Calculations on AlB2-type BaGa2 (r2SCAN structure) with LAK + Boltzmann transport with a constant mean free path (remark: not checked against measurements) yield a transverse orbital magnetoresistance Δρ/ρ (averaged over three axes, with field times mean free path at 100 T nm) of 1.1 %, a transverse orbital magnetoresistance Δρ/ρ (averaged over three axes, with field times mean free path at 1000 T nm) of 28 %, a longitudinal orbital magnetoresistance Δρ/ρ (averaged over three axes, with field times mean free path at 100 T nm) of 0.27 % and a longitudinal orbital magnetoresistance Δρ/ρ (averaged over three axes, with field times mean free path at 1000 T nm) of 9.6 %.
With PBEsol + Boltzmann transport with a constant mean free path, we obtain for BaAg2As2 (space group I4/mmm) (r2SCAN structure) (remark: not checked against measurements) a transverse orbital magnetoresistance Δρ/ρ (averaged over three axes, with field times mean free path at 100 T nm) of 2.4 %, a transverse orbital magnetoresistance Δρ/ρ (averaged over three axes, with field times mean free path at 1000 T nm) of 58 %, a longitudinal orbital magnetoresistance Δρ/ρ (averaged over three axes, with field times mean free path at 100 T nm) of 0.81 % and a longitudinal orbital magnetoresistance Δρ/ρ (averaged over three axes, with field times mean free path at 1000 T nm) of 8.6 %.
Calculations on Mg5In2 (space group Ibam, No. 72) (r2SCAN structure, axes c < a < b) with r2SCAN + Boltzmann transport with a constant mean free path (remark: not checked against measurements) yield a transverse orbital magnetoresistance Δρ/ρ (averaged over three axes, with field times mean free path at 100 T nm) of 4.7 %, a transverse orbital magnetoresistance Δρ/ρ (averaged over three axes, with field times mean free path at 1000 T nm) of 80 %, a longitudinal orbital magnetoresistance Δρ/ρ (averaged over three axes, with field times mean free path at 100 T nm) of 2.4 % and a longitudinal orbital magnetoresistance Δρ/ρ (averaged over three axes, with field times mean free path at 1000 T nm) of 28 %.
With HSE06 + Boltzmann transport with a constant mean free path, we obtain for Li2PdSb (space group F-43m, No. 216) (r2SCAN structure) (remark: not checked against measurements) a transverse orbital magnetoresistance Δρ/ρ (averaged over three axes, with field times mean free path at 100 T nm) of 0.51 %, a transverse orbital magnetoresistance Δρ/ρ (averaged over three axes, with field times mean free path at 1000 T nm) of 18 %, a longitudinal orbital magnetoresistance Δρ/ρ (averaged over three axes, with field times mean free path at 100 T nm) of 0.45 % and a longitudinal orbital magnetoresistance Δρ/ρ (averaged over three axes, with field times mean free path at 1000 T nm) of 16 %.
With r2SCAN with spin–orbit coupling + Boltzmann transport with a constant mean free path, we obtain for Bi7Cu4S12 (space group C2/m, No. 12) (r2SCAN structure, axes b < c < a) (remark: not checked against measurements) a transverse orbital magnetoresistance Δρ/ρ (averaged over three axes, with field times mean free path at 100 T nm) of 1.5 %, a transverse orbital magnetoresistance Δρ/ρ (averaged over three axes, with field times mean free path at 1000 T nm) of 65 %, a longitudinal orbital magnetoresistance Δρ/ρ (averaged over three axes, with field times mean free path at 100 T nm) of 0.86 % and a longitudinal orbital magnetoresistance Δρ/ρ (averaged over three axes, with field times mean free path at 1000 T nm) of 23 %.
With HSE06 + Boltzmann transport with a constant mean free path, we obtain for ZrAu3 (space group Pmmn, No. 59) (r2SCAN structure, axes a < c < b) (remark: not checked against measurements) a transverse orbital magnetoresistance Δρ/ρ (averaged over three axes, with field times mean free path at 100 T nm) of 1.8 %, a transverse orbital magnetoresistance Δρ/ρ (averaged over three axes, with field times mean free path at 1000 T nm) of 39 %, a longitudinal orbital magnetoresistance Δρ/ρ (averaged over three axes, with field times mean free path at 100 T nm) of 1.0 % and a longitudinal orbital magnetoresistance Δρ/ρ (averaged over three axes, with field times mean free path at 1000 T nm) of 16 %.
With LAK + Boltzmann transport with a constant mean free path, we obtain for MgAgSb (space group F-43m, No. 216) (r2SCAN structure) (remark: not checked against measurements; without dispersion, so weakly bound layers or chains may lie too far apart) a transverse orbital magnetoresistance Δρ/ρ (averaged over three axes, with field times mean free path at 100 T nm) of 2.0 %, a transverse orbital magnetoresistance Δρ/ρ (averaged over three axes, with field times mean free path at 1000 T nm) of 78 %, a longitudinal orbital magnetoresistance Δρ/ρ (averaged over three axes, with field times mean free path at 100 T nm) of 1.4 % and a longitudinal orbital magnetoresistance Δρ/ρ (averaged over three axes, with field times mean free path at 1000 T nm) of 21 %.
Calculations on Y3PbC (space group Pm-3m, No. 221) (r2SCAN structure) with PBEsol + Boltzmann transport with a constant mean free path (remark: not checked against measurements) yield a transverse orbital magnetoresistance Δρ/ρ (averaged over three axes, with field times mean free path at 100 T nm) of 0.50 %, a transverse orbital magnetoresistance Δρ/ρ (averaged over three axes, with field times mean free path at 1000 T nm) of 17 %, a longitudinal orbital magnetoresistance Δρ/ρ (averaged over three axes, with field times mean free path at 100 T nm) of 0.071 % and a longitudinal orbital magnetoresistance Δρ/ρ (averaged over three axes, with field times mean free path at 1000 T nm) of 1.4 %.
With r2SCAN + Boltzmann transport with a constant mean free path, we obtain for A15 Mo3Sn (r2SCAN structure) (remark: not checked against measurements) a transverse orbital magnetoresistance Δρ/ρ (averaged over three axes, with field times mean free path at 100 T nm) of 1.9 %, a transverse orbital magnetoresistance Δρ/ρ (averaged over three axes, with field times mean free path at 1000 T nm) of 35 %, a longitudinal orbital magnetoresistance Δρ/ρ (averaged over three axes, with field times mean free path at 100 T nm) of 0.30 % and a longitudinal orbital magnetoresistance Δρ/ρ (averaged over three axes, with field times mean free path at 1000 T nm) of 3.3 %.
With r2SCAN with spin–orbit coupling + Boltzmann transport with a constant mean free path, we obtain for L12 ScPt3 (r2SCAN structure) (remark: not checked against measurements) a transverse orbital magnetoresistance Δρ/ρ (averaged over three axes, with field times mean free path at 100 T nm) of 0.62 %, a transverse orbital magnetoresistance Δρ/ρ (averaged over three axes, with field times mean free path at 1000 T nm) of 24 %, a longitudinal orbital magnetoresistance Δρ/ρ (averaged over three axes, with field times mean free path at 100 T nm) of 0.41 % and a longitudinal orbital magnetoresistance Δρ/ρ (averaged over three axes, with field times mean free path at 1000 T nm) of 18 %.
Calculations on Pt2Si3 (space group P63/mmc, No. 194) (r2SCAN structure) with HSE06 + Boltzmann transport with a constant mean free path (remark: not checked against measurements) yield a transverse orbital magnetoresistance Δρ/ρ (averaged over three axes, with field times mean free path at 100 T nm) of 1.3 %, a transverse orbital magnetoresistance Δρ/ρ (averaged over three axes, with field times mean free path at 1000 T nm) of 32 %, a longitudinal orbital magnetoresistance Δρ/ρ (averaged over three axes, with field times mean free path at 100 T nm) of 0.41 % and a longitudinal orbital magnetoresistance Δρ/ρ (averaged over three axes, with field times mean free path at 1000 T nm) of 8.1 %.
Calculations on LuAgPb (space group P-62m, No. 189) (r2SCAN structure) with HSE06 + Boltzmann transport with a constant mean free path (remark: not checked against measurements) yield a transverse orbital magnetoresistance Δρ/ρ (averaged over three axes, with field times mean free path at 100 T nm) of 2.6 %, a transverse orbital magnetoresistance Δρ/ρ (averaged over three axes, with field times mean free path at 1000 T nm) of 100 %, a longitudinal orbital magnetoresistance Δρ/ρ (averaged over three axes, with field times mean free path at 100 T nm) of 0.71 % and a longitudinal orbital magnetoresistance Δρ/ρ (averaged over three axes, with field times mean free path at 1000 T nm) of 15 %.